DFT results

aqueous cleavage of the Si-N bond of Si(SiH3)2(NH2)-NHSiH3 (a cluster model of silicon-rich nitride) by acid hydrolysis with H3O⁺, 3 further explicit waters, etchant at 1 mol/L, associative path by LC-ωPBE-D3(BJ)/SMD//B3LYP-D4 (remark: this method missed its lab check; no saddle was found, so a constrained structure stands in for it) -> G(TS3, Si-N breaking) − ΣG(isolated reactants) at 25 °C -12.8 kJ mol⁻¹
dissociative electron ionisation of an isolated Se(OH)2 molecule into Se(OH)⁺, neutral OH and 2 outgoing electrons by PBE0-D3(BJ)//ωB97X-D3(BJ) (remark: not checked against measurements) -> thermodynamic threshold energy at 0 K 11.90 eV
amorphous InGaZnO4, In atom (bonded to 6 O at 2.13 to 2.20 Å), defect-free, quenched sample 7 by DFT (r2SCAN) (remark: such values missed their lab check, which had only other elements; a learned potential made the glass) -> ¹¹⁵In C_Q 191 MHz, asymmetry parameter of the nuclear quadrupole interaction 0.20
Cl at the Σ13 (431)[-111] symmetric tilt grain boundary in bcc Mo, interstitial, 3.95 solute atoms per nm² by DFT (r2SCAN) -> minimum Cl-Mo distance 2.39 Å, nearest-neighbor Cl-Cl distance (shortest) 2.73 Å, q_Bader(Cl solute) -0.88 e, GB expansion along the plane normal, referenced to the clean GB 0.46 Å
layered hexagonal phase of GaN with a boron cation fraction of 25%, constrained to stay flat, stress-free, one quasi-random Ga36B12N48 cell by DFT (LDA) (remark: not checked against measurements) -> a 3.042 Å, c lattice parameter 5.147 Å
β-Si3N4(0001) with 6.0 NH2 and 6.0 NH per nm², etch step (*N)2(*NH)SiF + CH2F2(g) → (*N)2SiF2 + *NH(CH2F) (CH2F2 breaking the Si-N back bond (to *NH)), 1.50 nm² cell by ωB97M-V//r²SCAN+rVV10 (remark: r2SCAN+rVV10 missed its lab check on barriers; other bonds change too) -> reverse barrier 1.98 eV
gaseous TiHF3 by PBE0-D3(BJ) -> distance from the central Ti to the ligand H atom 1.673 Å, distance from the central Ti to the ligand F atom 1.740 Å, intrinsic atomic orbital (IAO) charge of the central Ti atom 1.61 e, QTAIM charge on the central Ti 2.30 e
solid Hf(C5Me5)(C6H13N2)(Me)2 (C6H13N2 has SMILES CCN=C(C)[N-]CC), molecular crystal, space group P212121, 4 formula units per primitive cell by PBE0-D4//rev-vdW-DF2 (remark: the same calculation in rev-vdW-DF2 missed its lab check on differences between like compounds) -> magnitude of the static lattice energy (vibrations neglected) 99.8 kJ mol⁻¹, sublimation enthalpy at 298 K, estimated as the static lattice energy magnitude minus 2RT 94.8 kJ mol⁻¹, D4 dispersion contribution to the static sublimation energy 110.0 kJ mol⁻¹
amorphous SiOCN with 11% H (modelled as Si40O40N18C10H14), reaction Si-N + H2 → Si-H + H-N of one molecule with one Si-N bond, at one 1.73 Å bond picked as typical, with the attacked Si bonded to 2 O, 1 N and 1 C, and the leaving N to 3 Si at angles of 116° and 118° to the bond by r²SCAN+rVV10 (remark: this method missed its lab check on reaction energies; the glass is a bond-switching model; the attacked bond doesn't fully break) -> ΔE_rxn (vs. free molecule + empty glass, negative = favourable) 1.72 eV
O at the Cu(001)/TiN(001) coincidence interface, one solute atom per 0.83 nm², matched at 13:9 surface cells, rotated by 33.7°, TiN strained by 1.5% and 1.5% by DFT (r2SCAN) (remark: not checked against measurements; an idealized interface, with no sites tried inside the TiN) -> segregation energy at the most stable site, relative to an interstitial site in bulk Cu (negative = favorable segregation) -2.20 eV
bond scission H2O(a) → OH(a) + H(a) on Ru(0001) with an ethylbenzene adlayer of 1.3 molecules/nm², 1.59 nm² cell, PhEt: ethylbenzene by harmonic transition-state theory on r²SCAN+rVV10//rev-vdW-DF2 (remark: the same calculation in rev-vdW-DF2 missed its lab check on clean surfaces' barriers) -> log₁₀ of the forward rate constant k_f (s⁻¹) at 200 °C 7.9, log₁₀ of the forward rate constant k_f (s⁻¹) at 300 °C 8.8, log₁₀ of the forward rate constant k_f (s⁻¹) at 400 °C 9.4, base-10 logarithm of the per-site reverse rate constant in s⁻¹ at 300 °C and unit coverages 3.6
amorphous In2O3, In atom (bonded to 5 O; 2.54 Å from the defect) at an O vacancy (charge +2; the missing O was bonded to 3 In; nearest metals In at 2.1 Å, In at 2.5 Å, In at 3.3 Å, In at 3.4 Å and In at 3.5 Å) by HSE06 on r²SCAN geometries (remark: such values missed their lab check, which had only other elements; a learned potential made the glass; includes a lasting rearrangement of the glass) -> ¹¹⁵In C_Q 371 MHz
m-HfO2(-111), initially bare, θ(HCl) = 1.5 nm⁻², 1.31 nm² cell by r²SCAN+rVV10 -> surface-modification-induced change in vacuum level relative to the electrostatic potential at the slab center 0.08 eV
gaseous TiH2⁻, quartet, anion of: titanium dihydride by ωB97X-D3(BJ) (remark: a ground state's spin is unsure) -> center-to-ligand Ti-H separation 1.873 Å, hydrogen–titanium–hydrogen angle 117 deg
the Σ51 (1 1 10)[1-10] symmetric tilt grain boundary in bcc W by DFT (PBEsol) (remark: the same calculation in r2SCAN missed its lab check) -> GB energy 2.195 J/m2
gaseous Ru(EtCp), name: (ethylcyclopentadienyl)ruthenium by ωB97M-V//ωB97X-D3(BJ) (remark: a ground state's spin is unsure) -> Ru 5s contribution to the orbital occupied by the extra electron at the optimized anion geometry 78 %, contribution from outside the free atoms' occupied shells to the extra electron's orbital in the optimised anion 16 %, rms radius of the anion orbital holding the extra electron after geometry relaxation 2.8 Å